crystal	symmetry	case	theory	remark	length of the most stretched Ti–Al bond at 21% shear strain [Å]	length of the most stretched Ti–Al bond at 22.8% shear strain [Å]	length of the most stretched Ti–Al bond at 24.5% shear strain [Å]	length of the most stretched Ti–Al bond at 28% shear strain [Å]
TiAl3	I4/mmm	D022 structure, in shear on (001) along [110], other stresses relaxed	DFT-r2SCAN	past the first instability in r2SCAN	3.171	3.201	3.232	3.294